| Crystal | Space group | Method | Heat of formation [eV/atom] | experiment |
|---|---|---|---|---|
| chalcopyrite zinc tin antimonide | - | r2SCAN | -0.11 | - |
| MgCuAs | Pnma | r2SCAN | -0.43 | - |
| K2NiP | Amm2, no. 38 | r²SCAN+rVV10 | -0.34 | - |
| NaW2O6F | Imma, no. 74 | r2SCAN | -2.29 | - |
| AlZrF7 | Cmme, no. 67 | r2SCAN | -3.93 | - |
| IrAl2Si | P6_3/mmc, no. 194 | r2SCAN | -0.49 | - |
| Cs3Ca2Br7 | I4/mmm, no. 139 | r²SCAN+rVV10 | -2.22 | - |
| IrPdB | Fdd2 | r2SCAN | -0.31 | - |
| Cs2Y2W3O13 | C2/c, no. 15 | r2SCAN | -2.71 | - |
| InOI | Pmmn | optB86b-vdW | -1.14 | - |
| LaLuS3 | Pnma, no. 62 | r2SCAN | -2.44 | - |
| Au2Sb4Te3 | P-3m1 | PBEsol | -0.05 | - |
| Zn2Mo3O8 | P6_3mc, no. 186 | r²SCANh | -1.99 | - |
| Li6PCl3 | P3m1, no. 156 | PBE | -1.37 | - |
| PdTeS | Cc, no. 9 | r²SCAN+rVV10 | -0.32 | - |
| IrZn | C2/m, no. 12 | r2SCAN | -0.24 | - |
| Sr2NH | R-3m | r²SCAN+rVV10 | -0.81 | - |
| Li2TiN2 | I-42d, no. 122 | r²SCAN+rVV10 | -1.19 | - |
| SrAu4Zn2 | I4/mmm, no. 139 | r²SCAN+rVV10 | -0.46 | - |
| Zr2RhH | I4/mcm, no. 140 | r2SCAN | -0.62 | - |
| Tl4V2O7 (thallium pyrovanadate) | R-3m, no. 166 | r²SCAN+rVV10 | -1.80 | - |
| Li3SbS4 | I-42m | HSE06 | -0.95 | - |
| Ba2H3Br | P-3m1, no. 164 | r2SCAN | -1.16 | - |
| Na2MgSnTe4 | Pmn2_1, no. 31 | r²SCAN+rVV10 | -0.72 | - |
| KTaSe2 | P6_3/mmc, no. 194 | HSE06 | -1.05 | - |
| rock-salt RbF | Fm-3m | PBE0 | -2.75 | formation enthalpy = -557.7 kJ/mol (298 K) |
| CsPd2Bi4 | P4/mmm, no. 123 | r²SCAN+rVV10 | -0.23 | - |
| Si5H4 | Imm2, no. 44 | r2SCAN | 0.08 | - |
| Y3Be2Si4 | P-62m, no. 189 | r2SCAN | -0.74 | - |
| Ca3Ag3Sb2P | P-62m | r2SCAN | -0.80 | - |
| SrZn2Ge2O7 | Pmn21 | r2SCAN | -2.01 | - |
| BaCaPb | P4/nmm | r2SCAN | -0.78 | - |